Calculated properties

With r2SCAN with semicore states, we obtain for an O atom (bonded to 1 In, 1 Ga and 1 Zn at 1.82 to 2.19 Å) in low-density a-InGaZnO₄ (ρ = 4.75 g/cm³) (quenched structure 1, no defects) (remark: such values missed their lab check; a learned potential made the glass) a nuclear quadrupole coupling constant C_Q of ¹⁷O of 5.23 MHz.